Computed values

[r2SCAN meta-GGA] tetragonal Ga2CuO4 (I41/amd): stiffness matrix element C11 = 333 GPa, stiffness matrix element C12 = 131 GPa, stiffness matrix element C13 = 148 GPa, stiffness matrix element C33 = 202 GPa, stiffness matrix element C44 = 80.5 GPa, stiffness matrix element C66 = 73.6 GPa
[r2SCAN meta-GGA] Ba2Pd6InGe (C2/m): stiffness matrix element C11 = 110 GPa, stiffness matrix element C12 = 60.2 GPa, stiffness matrix element C13 = 57.5 GPa, stiffness matrix element C22 = 107 GPa, stiffness matrix element C23 = 55.5 GPa, stiffness matrix element C33 = 106 GPa
[r2SCAN+U] orthorhombic CeB2O4F (Pbca): stiffness matrix element C44 = 61.4 GPa, stiffness matrix element C55 = 14.6 GPa, stiffness matrix element C66 = 22.4 GPa
[r2SCAN+U] O3-FeLiO2: stiffness matrix element C11 = 318 GPa, stiffness matrix element C12 = 92.0 GPa, stiffness matrix element C13 = 46.5 GPa, stiffness matrix element C33 = 210 GPa, stiffness matrix element C44 = 52.7 GPa, stiffness matrix element C14 = -22.6 GPa
[r2SCAN meta-GGA] trigonal Pt2AgO6 (P-31m): stiffness matrix element C11 = 261 GPa, stiffness matrix element C12 = 128 GPa, stiffness matrix element C13 = 81.4 GPa, stiffness matrix element C33 = 118 GPa, stiffness matrix element C44 = 16.2 GPa, stiffness matrix element C15 = -18.6 GPa
[r2SCAN meta-GGA] Cs2ZrW3O12 (C2): stiffness matrix element C46 = 15.8 GPa
[r2SCAN meta-GGA] tetragonal Ni8As (I4/mmm): stiffness matrix element C11 = 350 GPa, stiffness matrix element C12 = 107 GPa, stiffness matrix element C13 = 167 GPa, stiffness matrix element C33 = 284 GPa, stiffness matrix element C44 = 114 GPa, stiffness matrix element C66 = 46.9 GPa
[r2SCAN meta-GGA] ScHfRhZn (P4mm): stiffness matrix element C11 = 138 GPa, stiffness matrix element C12 = 110 GPa, stiffness matrix element C13 = 98.3 GPa, stiffness matrix element C33 = 165 GPa, stiffness matrix element C44 = 61.6 GPa, stiffness matrix element C66 = 76.8 GPa
[r2SCAN meta-GGA] VNiB3 (Cmcm): stiffness matrix element C44 = 166 GPa, stiffness matrix element C55 = 193 GPa, stiffness matrix element C66 = 162 GPa
[r2SCAN meta-GGA] Ti5Rh (P4/mmm): stiffness matrix element C11 = 234 GPa, stiffness matrix element C12 = 76.0 GPa, stiffness matrix element C13 = 105 GPa, stiffness matrix element C33 = 146 GPa, stiffness matrix element C44 = 74.1 GPa, stiffness matrix element C66 = 48.2 GPa
[r2SCAN+U+rVV10] triclinic C12H16I3KMnO15 (P1): stiffness matrix element C24 = -4.2 GPa, stiffness matrix element C25 = 3.6 GPa, stiffness matrix element C26 = -3.6 GPa, stiffness matrix element C34 = -5.4 GPa, stiffness matrix element C35 = 6.6 GPa, stiffness matrix element C36 = -2.6 GPa
[r2SCAN+U] triclinic V5Mg8O16 (P1): stiffness matrix element C44 = 89.5 GPa, stiffness matrix element C55 = 74.4 GPa, stiffness matrix element C66 = 92.1 GPa, stiffness matrix element C14 = -20.1 GPa, stiffness matrix element C15 = 0.2 GPa, stiffness matrix element C16 = 1.2 GPa
[r2SCAN meta-GGA] orthorhombic IrRhSr (Imma): stiffness matrix element C11 = 222 GPa, stiffness matrix element C12 = 98.9 GPa, stiffness matrix element C13 = 125 GPa, stiffness matrix element C22 = 210 GPa, stiffness matrix element C23 = 92.5 GPa, stiffness matrix element C33 = 196 GPa
[r2SCAN meta-GGA] monoclinic ZrCa2Si4O12 (P21/m): stiffness matrix element C11 = 129 GPa, stiffness matrix element C12 = 70.1 GPa, stiffness matrix element C13 = 56.7 GPa, stiffness matrix element C22 = 186 GPa, stiffness matrix element C23 = 62.8 GPa, stiffness matrix element C33 = 151 GPa
[r2SCAN meta-GGA] NaNbS6 (Cc): stiffness matrix element C46 = -3.3 GPa
[r2SCAN meta-GGA] tetragonal InPt6Hf (P4/mmm): stiffness matrix element C11 = 315 GPa, stiffness matrix element C12 = 188 GPa, stiffness matrix element C13 = 190 GPa, stiffness matrix element C33 = 307 GPa, stiffness matrix element C44 = 102 GPa, stiffness matrix element C66 = 111 GPa
[r2SCAN+U] NiFe2V3(PO4)6 (P1): stiffness matrix element C44 = 56.1 GPa, stiffness matrix element C55 = 49.0 GPa, stiffness matrix element C66 = 52.7 GPa, stiffness matrix element C14 = 9.9 GPa, stiffness matrix element C15 = 2.3 GPa, stiffness matrix element C16 = 2.3 GPa
[r2SCAN meta-GGA] trigonal IrMnAgO6 (P-31c): stiffness matrix element C11 = 257 GPa, stiffness matrix element C12 = 119 GPa, stiffness matrix element C13 = 60.5 GPa, stiffness matrix element C33 = 103 GPa, stiffness matrix element C44 = 15.0 GPa, stiffness matrix element C15 = -11.4 GPa
[r2SCAN+rVV10] orthorhombic PtSrBa2 (Cmmm) (remark: elastically unstable): stiffness matrix element C11 = 40.5 GPa, stiffness matrix element C12 = 8.6 GPa, stiffness matrix element C13 = 5.3 GPa, stiffness matrix element C22 = 14.5 GPa, stiffness matrix element C23 = 3.7 GPa, stiffness matrix element C33 = 32.8 GPa
[r2SCAN meta-GGA] monoclinic Sc6As2P3Se (C2/m): stiffness matrix element C11 = 212 GPa, stiffness matrix element C12 = 38.6 GPa, stiffness matrix element C13 = 42.0 GPa, stiffness matrix element C22 = 184 GPa, stiffness matrix element C23 = 70.1 GPa, stiffness matrix element C33 = 179 GPa
[r2SCAN meta-GGA] hexagonal ZnRbF3: stiffness matrix element C11 = 108 GPa, stiffness matrix element C12 = 44.6 GPa, stiffness matrix element C13 = 45.8 GPa, stiffness matrix element C33 = 123 GPa, stiffness matrix element C44 = 28.9 GPa
[r2SCAN meta-GGA] CaCO3-IIIb: stiffness matrix element C44 = 19.8 GPa, stiffness matrix element C55 = 35.4 GPa, stiffness matrix element C66 = 38.7 GPa, stiffness matrix element C14 = 6.5 GPa, stiffness matrix element C15 = -26.2 GPa, stiffness matrix element C16 = -24.8 GPa
[r2SCAN meta-GGA] Sr4In3Al (Pmm2): stiffness matrix element C11 = 31.0 GPa, stiffness matrix element C12 = 21.3 GPa, stiffness matrix element C13 = 18.4 GPa, stiffness matrix element C22 = 66.8 GPa, stiffness matrix element C23 = 18.7 GPa, stiffness matrix element C33 = 59.3 GPa
[r2SCAN meta-GGA] triclinic Al2Au8Mn (P-1): stiffness matrix element C44 = 34.8 GPa, stiffness matrix element C55 = 31.5 GPa, stiffness matrix element C66 = 32.3 GPa, stiffness matrix element C14 = 4.6 GPa, stiffness matrix element C15 = 2.3 GPa, stiffness matrix element C16 = 2.6 GPa
[r2SCAN meta-GGA] La2NiSi (P21/m): stiffness matrix element C44 = 6.9 GPa, stiffness matrix element C55 = 9.3 GPa, stiffness matrix element C66 = 23.4 GPa, stiffness matrix element C15 = -0.4 GPa, stiffness matrix element C25 = -1.2 GPa, stiffness matrix element C35 = -6.6 GPa
[r2SCAN+rVV10] monoclinic PtN2Se2 (C2/m): stiffness matrix element C46 = 1.2 GPa
[r2SCAN+rVV10] HfTe2 (P63mc): stiffness matrix element C11 = 82.7 GPa, stiffness matrix element C12 = 17.1 GPa, stiffness matrix element C13 = 8.8 GPa, stiffness matrix element C33 = 34.3 GPa, stiffness matrix element C44 = 7.9 GPa
[r2SCAN meta-GGA] SrPd3Ag2 (P6/mmm): stiffness matrix element C11 = 148 GPa, stiffness matrix element C12 = 66.8 GPa, stiffness matrix element C13 = 68.6 GPa, stiffness matrix element C33 = 205 GPa, stiffness matrix element C44 = 39.9 GPa
[r2SCAN+rVV10] C8H7KO2S (P21/c): stiffness matrix element C44 = 7.4 GPa, stiffness matrix element C55 = 9.6 GPa, stiffness matrix element C66 = 3.6 GPa, stiffness matrix element C15 = -2.9 GPa, stiffness matrix element C25 = -0.4 GPa, stiffness matrix element C35 = -0.7 GPa
[r2SCAN meta-GGA] triclinic NbBa3O6 (P1): stiffness matrix element C24 = 3.5 GPa, stiffness matrix element C25 = 3.0 GPa, stiffness matrix element C26 = -14.5 GPa, stiffness matrix element C34 = 5.6 GPa, stiffness matrix element C35 = 23.2 GPa, stiffness matrix element C36 = -2.4 GPa
[r2SCAN meta-GGA] tetragonal Zn8Ir4Y (I4/mmm): stiffness matrix element C11 = 269 GPa, stiffness matrix element C12 = 51.7 GPa, stiffness matrix element C13 = 96.0 GPa, stiffness matrix element C33 = 292 GPa, stiffness matrix element C44 = 74.1 GPa, stiffness matrix element C66 = 23.8 GPa
[r2SCAN+rVV10] C16H10FNOS (P-1): stiffness matrix element C44 = 6.5 GPa, stiffness matrix element C55 = 4.3 GPa, stiffness matrix element C66 = 4.8 GPa, stiffness matrix element C14 = 0.9 GPa, stiffness matrix element C15 = 3.0 GPa, stiffness matrix element C16 = -2.8 GPa